Calculated properties

Q: What does GGA-PBEsol give for CrMnB4 [Pmmm] (lattice fixed to that of NbMnB4)?
A: The net magnetic moment is 0.25 μB/atom.